DFT results

Q: What does r²SCAN+rVV10 give for LiMgInBr6 (P-31c)?
A: The Mg NQCC (absolute value) is 0.137 MHz, the highest zero-field quadrupole resonance frequency of the Mg nuclei is 0.041 MHz, the principal EFG component Vzz at the In site is 0.38 ×10²¹ V/m², the EFG asymmetry parameter η at the In site is 0.00, the In NQCC (absolute value) is 7.04 MHz and the highest zero-field quadrupole resonance frequency of the In nuclei is 1.17 MHz.

Q: What does DFT-r2SCAN give for Ca3Pt4Al4 (I-43m, no. 217)?
A: The Al NQCC (absolute value) is 1.16 MHz and the highest zero-field quadrupole resonance frequency of the Al nuclei is 0.349 MHz.

Q: What does r²SCAN+rVV10 give for Sr2SbI (R-3m, no. 166)?
A: The Sb NQCC (absolute value) is 75.1 MHz, the highest zero-field quadrupole resonance frequency of the Sb nuclei is 22.5 MHz, the principal EFG component Vzz at the I site is -5.28 ×10²¹ V/m², the EFG asymmetry parameter η at the I site is 0.00, the I NQCC (absolute value) is 87.8 MHz and the highest zero-field quadrupole resonance frequency of the I nuclei is 26.3 MHz.

Q: What does DFT-r2SCAN give for LiCa3RuO6 (R-3c)?
A: The Ca NQCC (absolute value) is 1.57 MHz, the highest zero-field quadrupole resonance frequency of the Ca nuclei is 0.334 MHz, the principal EFG component Vzz at the Ru site is -0.34 ×10²¹ V/m², the EFG asymmetry parameter η at the Ru site is 0.00, the Ru NQCC (absolute value) is 3.80 MHz and the highest zero-field quadrupole resonance frequency of the Ru nuclei is 1.14 MHz.

Q: What does DFT-r2SCAN give for MgAg5In2 (I4/mmm)?
A: The In NQCC (absolute value) is 86.3 MHz and the highest zero-field quadrupole resonance frequency of the In nuclei is 13.7 MHz.

Task: estimate the r²SCAN+rVV10 result for Fr2TlCl3 (R-3c, no. 167).
Answer: Cl NQCC (absolute value) 6.25 MHz and highest zero-field quadrupole resonance frequency of the Cl nuclei 3.18 MHz

Q: What does DFT-r2SCAN give for HfCuZn (Immm, no. 71)?
A: The Cu NQCC (absolute value) is 30.2 MHz, the highest zero-field quadrupole resonance frequency of the Cu nuclei is 15.1 MHz, the principal EFG component Vzz at the Zn site is 7.74 ×10²¹ V/m², the EFG asymmetry parameter η at the Zn site is 0.10, the Zn NQCC (absolute value) is 22.8 MHz and the highest zero-field quadrupole resonance frequency of the Zn nuclei is 6.84 MHz.

Task: estimate the DFT-r2SCAN result for Pt5GeAs (P4/mmm, no. 123).
Answer: As NQCC (absolute value) 14.3 MHz and highest zero-field quadrupole resonance frequency of the As nuclei 7.17 MHz

Q: What does DFT-r2SCAN give for CaIr2GaP (P4/nmm)?
A: The Ga NQCC (absolute value) is 14.8 MHz, the highest zero-field quadrupole resonance frequency of the Ga nuclei is 7.39 MHz, the principal EFG component Vzz at the P site is -3.93 ×10²¹ V/m² and the EFG asymmetry parameter η at the P site is 0.00.

Q: What does r²SCAN+rVV10 give for BaAl2Te4 (Cccm, no. 66)?
A: The Al NQCC (absolute value) is 1.12 MHz and the highest zero-field quadrupole resonance frequency of the Al nuclei is 0.330 MHz.

Q: What does DFT-r2SCAN give for Ca2LaGeN (P4/mmm, no. 123)?
A: The La NQCC (absolute value) is 140 MHz, the highest zero-field quadrupole resonance frequency of the La nuclei is 30.0 MHz, the principal EFG component Vzz at the Ge site is 1.86 ×10²¹ V/m², the EFG asymmetry parameter η at the Ge site is 0.00, the Ge NQCC (absolute value) is 8.82 MHz and the highest zero-field quadrupole resonance frequency of the Ge nuclei is 1.47 MHz.

Q: What does DFT-r2SCAN give for Ti2Co2Ag (P4/mbm, no. 127)?
A: The Co NQCC (absolute value) is 34.9 MHz, the highest zero-field quadrupole resonance frequency of the Co nuclei is 7.48 MHz, the principal EFG component Vzz at the Ag site is 10.7 ×10²¹ V/m² and the EFG asymmetry parameter η at the Ag site is 0.00.

Q: What does DFT-r2SCAN give for Sc2RuSi2 (P4/mbm)?
A: The Ru NQCC (absolute value) is 90.3 MHz, the highest zero-field quadrupole resonance frequency of the Ru nuclei is 27.1 MHz, the principal EFG component Vzz at the Si site is 2.13 ×10²¹ V/m² and the EFG asymmetry parameter η at the Si site is 0.02.

Q: What does r²SCAN+rVV10 give for CsNaIn2I8 (P-3, no. 147)?
A: The Na NQCC (absolute value) is 0.200 MHz, the highest zero-field quadrupole resonance frequency of the Na nuclei is 0.100 MHz, the principal EFG component Vzz at the In site is -0.50 ×10²¹ V/m², the EFG asymmetry parameter η at the In site is 0.00, the In NQCC (absolute value) is 9.37 MHz and the highest zero-field quadrupole resonance frequency of the In nuclei is 1.56 MHz.

Task: estimate the r²SCAN+rVV10 result for Sr6CuSb2 (P-62m, no. 189).
Answer: Sb NQCC (absolute value) 2.09 MHz and highest zero-field quadrupole resonance frequency of the Sb nuclei 0.626 MHz

Q: What does DFT-r2SCAN give for CaBi2O6 (P42/mnm)?
A: The Bi NQCC (absolute value) is 104 MHz and the highest zero-field quadrupole resonance frequency of the Bi nuclei is 16.6 MHz.

Q: What does DFT-r2SCAN give for Sc2MoFe3 (P63/mmc, no. 194)?
A: The Mo NQCC (absolute value) is 4.91 MHz, the highest zero-field quadrupole resonance frequency of the Mo nuclei is 1.47 MHz, the principal EFG component Vzz at the Fe site is -4.16 ×10²¹ V/m² and the EFG asymmetry parameter η at the Fe site is 0.17.

Task: estimate the DFT-r2SCAN result for Pd4GeAs (Pnma, no. 62).
Answer: As NQCC (absolute value) 46.7 MHz and highest zero-field quadrupole resonance frequency of the As nuclei 26.2 MHz

Task: estimate the DFT-r2SCAN result for La2Ir3ZnGe4 (P-4m2, no. 115).
Answer: Zn NQCC (absolute value) 0.307 MHz and highest zero-field quadrupole resonance frequency of the Zn nuclei 0.092 MHz

Task: estimate the DFT-r2SCAN result for CaAu5Al2 (Immm, no. 71).
Answer: Al NQCC (absolute value) 9.95 MHz and highest zero-field quadrupole resonance frequency of the Al nuclei 2.84 MHz

Task: estimate the DFT-r2SCAN result for Sc14MgZr (Amm2, no. 38).
Answer: Zr NQCC (absolute value) 10.1 MHz and highest zero-field quadrupole resonance frequency of the Zr nuclei 2.77 MHz

Q: What does r²SCAN+rVV10 give for Rb3SI (Pnma)?
A: The I NQCC (absolute value) is 55.9 MHz and the highest zero-field quadrupole resonance frequency of the I nuclei is 15.0 MHz.

Task: estimate the r²SCAN+U result for Cr2UTcO8 (Cmmm).
Answer: Tc NQCC (absolute value) 35.6 MHz and highest zero-field quadrupole resonance frequency of the Tc nuclei 5.77 MHz

Q: What does DFT-r2SCAN give for Pd2AuSb (P4/mmm, no. 123)?
A: The Sb NQCC (absolute value) is 23.3 MHz and the highest zero-field quadrupole resonance frequency of the Sb nuclei is 7.00 MHz.

Task: estimate the r²SCAN+rVV10 result for La5PdBi2 (Pnma).
Answer: Bi NQCC (absolute value) 145 MHz and highest zero-field quadrupole resonance frequency of the Bi nuclei 24.1 MHz

Q: What does r²SCAN+U+rVV10 give for LiV3OF11 (P21, no. 4)?
A: The O NQCC (absolute value) is 1.78 MHz and the highest zero-field quadrupole resonance frequency of the O nuclei is 0.504 MHz.

Task: estimate the r²SCAN+rVV10 result for Cu2MoS4 (P-42m, no. 111).
Answer: Mo NQCC (absolute value) 1.59 MHz, highest zero-field quadrupole resonance frequency of the Mo nuclei 0.477 MHz, principal EFG component Vzz at the S site 3.43 ×10²¹ V/m², EFG asymmetry parameter η at the S site 0.92, S NQCC (absolute value) 5.75 MHz and highest zero-field quadrupole resonance frequency of the S nuclei 3.26 MHz

Task: estimate the DFT-r2SCAN result for GeNb3S6 (P63/mcm).
Answer: S NQCC (absolute value) 6.13 MHz and highest zero-field quadrupole resonance frequency of the S nuclei 3.25 MHz

Q: What does DFT-r2SCAN give for La2Pt4Zn3Ga (P-4m2, no. 115)?
A: The Ga NQCC (absolute value) is 9.18 MHz and the highest zero-field quadrupole resonance frequency of the Ga nuclei is 4.59 MHz.

Task: estimate the r²SCAN+rVV10 result for LaCoSn2Bi (P4/mmm, no. 123).
Answer: Co NQCC (absolute value) 82.0 MHz, highest zero-field quadrupole resonance frequency of the Co nuclei 17.6 MHz, principal EFG component Vzz at the Sn site -45.1 ×10²¹ V/m², EFG asymmetry parameter η at the Sn site 0.55, principal EFG component Vzz at the Bi site 42.9 ×10²¹ V/m² and EFG asymmetry parameter η at the Bi site 0.00

Task: estimate the r²SCAN+rVV10 result for Rb2NbI2Cl4 (Fmmm, no. 69).
Answer: Nb NQCC (absolute value) 57.6 MHz, highest zero-field quadrupole resonance frequency of the Nb nuclei 8.83 MHz, principal EFG component Vzz at the I site 26.5 ×10²¹ V/m², EFG asymmetry parameter η at the I site 0.32, I NQCC (absolute value) 442 MHz and highest zero-field quadrupole resonance frequency of the I nuclei 130 MHz

Q: What does DFT-r2SCAN give for ZnAuO2 (R-3m, no. 166)?
A: The O NQCC (absolute value) is 4.98 MHz and the highest zero-field quadrupole resonance frequency of the O nuclei is 1.49 MHz.